DFT results

PBEsol on r²SCAN geometries predicts that an added Nb atom in a-NbN (inserted into the largest voids, then relaxed, average over sites) (remark: the same calculation in r2SCAN missed its lab check; a learned potential made the glass; the glass settled further at some sites; other atoms move most in some hops; single hops understate the barrier to diffusion) has a barrier of the easiest single hop of 2.10 eV.
r2SCAN gives Ti migration by the vacancy mechanism in HfB2 (P6/mmm) (on Hf's site, paired with a vacancy of Hf) (remark: this method missed its lab check; may not be converged with the cell's size) an activation energy of diffusion at a fixed vacancy concentration of 6.30 eV.
RPBE on r²SCAN geometries predicts that one impact of a neutral 50 eV Ar atom on fluorinated (-111) facet of m-HfO₂ carrying 18.3 F per nm² (incident at 75° from the normal, on a line that passes 0.66 Å from F 1.8 Å above the top and 1.29 Å from F 1.0 Å above the top, slab at 0 K, at the moment of the greatest force on the projectile) (remark: not checked against measurements; one trajectory, not a mean) has a potential energy (relative to the slab at rest and the projectile far away) of 11.23 eV.
RPBE//rev-vdW-DF2 predicts that the reaction SiH2I2* → SiH2I* + I* on Si-terminated CoSi2(111) precovered with 1.3 iPr-amd per nm² (1.49 nm² cell, iPr-amd: N,N'-diisopropylacetamidinate) (remark: the clean surface's cell may differ in width; it binds differently on the clean surface) has an energy of the transition state less that on the clean surface, both relative to the gas of 1.03 eV.
HSE06 predicts that a monovacancy complexed with interstitial hydrogen in germanium (at the measured lattice, charge -2, spin 1/2, about Cs symmetry, nucleus: Ge with 4 Ge at 2.45 to 2.46 Å, 4.31 Å from the atom with the most spin, mean of 2 alike) (remark: probably depends on the cell's size; sensitive to the k-mesh; the isotropic part lacks core polarization) has an isotropic ⁷³Ge hyperfine coupling a of -4.01 MHz and an axial ⁷³Ge hyperfine coupling b (A∥ = a + 2b) of -1.05 MHz.
r²SCAN+rVV10 gives a free-standing (001) film of 10 cation layers cut from rutile (P42/mnm) TiO2 (2×2 cell, with 4 HF taken up on each face per 84 Å² cell) (remark: not checked against measurements; sensitive to the arrangement of H) a magnitude of the difference between its faces' vacuum levels of 0.01 eV and a change in ionisation energy from the bare film (from the bulk band edge, mean of both faces) of 1.56 eV.
r2SCAN predicts that h-BN-like Zn₀.₆₇Mg₀.₃₃O with 4.17% In and 2.08% compensating vacancies on the cation sublattice, constrained to be planar (unstressed, disorder represented by a single Zn₂₉Mg₁₆In₂O₄₈ quasirandom cell) (remark: not checked against measurements) has an energy relative to the wurtzite phase of 26.3 meV per formula unit.
HSE06 on r²SCAN geometries predicts that interstitial F at the Si-core 90° Lomer dislocation in silicon carbide (F-43m, no. 216) (Burgers vector 1/2⟨110⟩, line along ⟨110⟩, glide plane (001), core structure: 5/7 ring, one defect per 12.3 Å of line) (remark: not checked against measurements; the crystal between the cell's cores is strongly sheared) has a most stable charge state (at the core, Fermi level at mid-gap) of 1 e, a most stable charge state (in the bulk, Fermi level at mid-gap) of 1 e, a transition level above the bulk valence band (+1/0, at the core) of 1.84 eV and a transition level above the bulk valence band (+1/-1, in the bulk) of 1.15 eV.
RPBE-D3(0) on r²SCAN+rVV10 geometries predicts that one Se atom on free-standing graphene with a divacancy whose 4 rim atoms each carry one H (remark: r2SCAN+rVV10 missed the one such barrier measured; partly strain, at r2SCAN+rVV10's lattice constant) has an energy relative to the free atom (at the transition state for passing through) of 1.03 eV.
LAK with a full core hole on r²SCAN geometries gives an O atom (neighbours Ga at 1.85 Å (which has 5 O), Ga at 1.88 Å (4 O), Ga at 2.10 Å (5 O)) in amorphous In-Ga-O with In:Ga = 1:5 (undefected host, quenched structure no. 6, broadening width 1 eV, energies corrected to reproduce the experimental peak in ZnO) (remark: such values missed their lab check; a learned potential made the glass) an onset of the O K-edge absorption (where the cross-section reaches 0.25 Mb) of 532.27 eV, a centroid of the O K-edge absorption (over 528 to 548 eV) of 538.88 eV, a peak energy of the O K-edge absorption (1st of 3 peaks) of 534.0 eV, a peak energy of the O K-edge absorption (2nd of 3 peaks) of 538.6 eV and a peak energy of the O K-edge absorption (3rd of 3 peaks) of 547.3 eV.
PBEsol gives the band of the antisymmetric Ga-N stretch of N bonded to three Ga and Hf (mixed with the motion of the slab's own bonds; Ga-N stretch of N bonded to three Ga and Hf; the 2nd highest in wavenumber of 3 such; 2 modes per cell) at the reacting site after the step HfCl4 → HfCl3* + Cl* on bare GaN(10-10) (1.0 nm² cell) (remark: not checked against measurements; the product may have lower forms; rough, from few k-points) an infrared intensity (per cell, summed over both in-plane directions) of 1800 km/mol.
LAK on r²SCAN geometries gives a Ga atom (bonded to 4 O; 3.38 Å from the defect) at interstitial H (charge +1; as a hydroxyl; nearest metals Ga at 2.5 Å, In at 2.6 Å, Ga at 2.7 Å, In at 2.9 Å and Ga at 2.9 Å) in amorphous In-Ga-Zn-O (In:Ga:Zn = 2:3:1) (remark: such values missed their lab check; a learned potential made the glass; the sign means little, as η is near 1) a quadrupole coupling C_Q of ⁷¹Ga of 12.6 MHz.
HSE06 ΔSCF on r²SCAN geometries gives amorphous In-Ga-Zn-O (In:Ga:Zn = 5:1:6) (defect-free) (remark: such values missed their lab check; a learned potential made the glass) a change in the mean binding-energy difference O 1s less Ga 2p (relative to crystalline β-Ga2O3, mean over 7 quenched samples) of -0.45 eV, a change in the mean binding-energy difference O 1s less Ga 2p (relative to crystalline β-Ga2O3, lowest of 7 quenched samples) of -0.55 eV, a change in the mean binding-energy difference O 1s less Ga 2p (relative to crystalline β-Ga2O3, highest of 7 quenched samples) of -0.26 eV, a scatter (1σ) of the change in the mean binding-energy difference O 1s less Ga 2p (over 7 quenched samples) of 0.1 eV, a change in the mean binding-energy difference O 1s less In 3d (relative to crystalline In2O3, mean over 7 quenched samples) of -0.06 eV and a change in the mean binding-energy difference O 1s less In 3d (relative to crystalline In2O3, lowest of 7 quenched samples) of -0.11 eV.
ωB97X-D3(BJ) predicts that the TS for the homogeneous vapor-phase exchange of ligands that converts Ir(CH₂CHCH₂)(CO)₃ and Zn(C₂H₅)₂ into Ir(C₂H₅)(CO)₃ and Zn(CH₂CHCH₂)(C₂H₅) (singlet PES) has a Zn-C distance (forming bond) of 2.79 Å and a Zn-C Mayer bond order (forming bond) of 0.26.
LAK with a full core hole on r²SCAN geometries predicts that an O atom (neighbours Ga at 1.89 Å (which has 5 O), Ga at 1.89 Å (4 O), In at 2.10 Å (5 O)) in amorphous In-Ga-O with In:Ga = 1:1 (undefected host, quenched structure no. 6, broadening width 1 eV, energies corrected to reproduce the experimental peak in ZnO) (remark: such values missed their lab check; a learned potential made the glass) has an onset of the O K-edge absorption (where the cross-section reaches 0.25 Mb) of 531.85 eV, a centroid of the O K-edge absorption (over 528 to 548 eV) of 538.55 eV, a peak energy of the O K-edge absorption (1st of 2 peaks) of 534.5 eV and a peak energy of the O K-edge absorption (2nd of 2 peaks) of 538.4 eV.
r²SCAN ΔSCF on r²SCAN+rVV10 geometries predicts that an N atom (bonded to 2 C and Ga, and to Ga of the surface) of intact adsorbed Ga(NMe2)3 on am-InGaZnO₄ with a surface OH concentration of 6.9 per nm² (at a coverage of 0.86/nm²) (remark: not checked against measurements; one small patch, and a learned potential made the glass; the surface is metastable, as it has a lower form; a bond of the surface opens) has a core-level N 1s binding-energy shift (relative to N bonded to 2 C and Ga in gaseous Ga(NMe2)3) of 0.57 eV, an initial-state part of the N 1s shift (relative to N bonded to 2 C and Ga in gaseous Ga(NMe2)3) of 1.65 eV and a final-state (screening) part of the N 1s shift (relative to N bonded to 2 C and Ga in gaseous Ga(NMe2)3) of -1.08 eV.